Q: What does r2SCAN+rVV10 give for a free-standing (010) slab of polar orthorhombic (Pca21) HfO₂ with 6 cation layers (top and bottom surfaces each with 3 adsorbed H₂O per 26 Å² cell, polar direction c) (remark: not checked against measurements; some molecules are loosely bound and turn easily; sensitive to the arrangement of H; the k-mesh can miss a band edge)?
A: The bulk-based electron affinity of the surface with the higher vacuum level is 1.45 eV and the electron affinity from the bulk CBM at the surface with the lower vacuum level is 1.41 eV.

Task: estimate the one-shot HSE06 on r2SCAN+rVV10 orbitals and geometries result for a free-standing (100) slab of monoclinic (P21/c) Hf₀.₅Zr₀.₅O₂ with 6 cation layers (layer-by-layer Hf/Zr alternation, 2 O-to-NH substitution(s) per surface in a 27 Å² cell) (remark: not checked against measurements; sensitive to the arrangement of H; the k-mesh can miss a band edge).
Answer: average bulk-based EA of the two surfaces 1.43 eV